According to r2SCAN+rVV10, ZrS2 (P-3m1) (1T polytype, in shear on (0001) along [1-100], other stresses relaxed) (remark: the indices depend on the axes' setting, which may be turned 180° about c from the usual one) has a gap between the layers (at 0% shear strain) of 2.973 Å, a gap between the layers (at 1.4% shear strain) of 2.975 Å, a gap between the layers (at 3.5% shear strain) of 2.986 Å, a gap between the layers (at 7% shear strain) of 3.018 Å, a gap between the layers (at 8.8% shear strain) of 3.038 Å and a gap between the layers (at 10.5% shear strain) of 3.057 Å.

According to r2SCAN+rVV10, HfS2 (P-3m1) (1T polytype, in tension along [10-10], other stresses relaxed) has a gap between the layers (at 12.5% tensile strain) of 2.992 Å.